Computed values

[r2SCAN meta-GGA] one added water molecule (whole or as two hydroxyls) in amorphous In-Ga oxide (In:Ga = 1:5), at a site beside a void where it rests at charge 0 as two hydroxyls, with O bonded to Ga at 1.92 Å, In at 2.15 Å, and O bonded to Ga at 1.95 Å, In at 2.18 Å (remark: a learned potential made the glass; not checked against measurements, and a related check on crystals missed; one site in one model; includes a lasting rearrangement of the glass): relative energy of the two-OH form (intact molecule taken as zero) = -0.32 eV